r²SCAN predicts that TaW2B3(101) [Cmcm, No. 63] has a surface energy of 2.7 J/m².

r²SCAN predicts that the (101) surface of Zr5O2N5 [C2/m] has a surface energy of 1.4 J/m².

r²SCAN gives LaNiIn(20-21) [P-62m, No. 189] (no spin) a surface energy of 1.0 J/m².

r²SCAN gives MgHfZr4N6(101) [C2/m, No. 12] a surface energy of 1.6 J/m².

r²SCAN+rVV10 gives Ca12Mg6Sb4As2S9(102) [C2/m, No. 12] a surface energy of 0.7 J/m².

r²SCAN+rVV10 predicts that Ag2HgGeTe4(101) [I-4, No. 82] has a surface energy of 0.3 J/m².

r²SCAN gives half-Heusler MgCuSb(100) a surface energy of 0.9 J/m².

r²SCAN gives Cu6Ge(02-21) [R-3m, No. 166] a surface energy of 1.5 J/m².

r²SCAN+rVV10 predicts that In4GaAs5(120) [I-4, No. 82] has a surface energy of 0.7 J/m².

r²SCAN+rVV10 predicts that Li3CuO3(310) [P42/mnm, No. 136] (remark: perhaps lowered by a distortion) has a surface energy of 1.4 J/m².

r²SCAN predicts that the (11-20) surface of CuZnScO3 [R3m] has a surface energy of 1.2 J/m².

r²SCAN predicts that Ni4CuGa3(111) [Im-3m, No. 229] (no spin) has a surface energy of 1.8 J/m².

r²SCAN+U+rVV10 gives La2CuO4(110) [Cmce, No. 64] (remark: may be polar) a surface energy of 1.4 J/m².

PBEsol gives La7ThTa7SiO32(100) [P1, No. 1] a surface energy of 0.9 J/m².

r²SCAN gives Ni2PtS(001) [I4/mmm, No. 139] a surface energy of 0.1 J/m².

r²SCAN predicts that Ge3Se5(001) [Pmmn, No. 59] has a surface energy of 0.1 J/m².

r²SCAN predicts that Ti2TcFe(10-14) [R-3m, No. 166] has a surface energy of 2.7 J/m².

r²SCAN+rVV10 gives LiBa4BiTe3(011) [Pnma, No. 62] a surface energy of 0.6 J/m².

r²SCAN predicts that Ca5Si3(102) [I4/mcm, No. 140] has a surface energy of 0.8 J/m².

r²SCAN predicts that the (-212) surface of Y6Mg3O2N2H2Se6 [P-1] has a surface energy of 0.6 J/m².

r²SCAN gives Ba2SrIn2O6(11-2) [C2/c, No. 15] a surface energy of 1.0 J/m².

r²SCAN predicts that SrTi3O7(20-3) [Cm, No. 8] has a surface energy of 0.8 J/m².

r²SCAN predicts that Mn4FeCo3(010) [Immm, No. 71] has a surface energy of 2.3 J/m².

r²SCAN predicts that Ge2TeSe(10-14) [R3m, No. 160] has a surface energy of 0.2 J/m².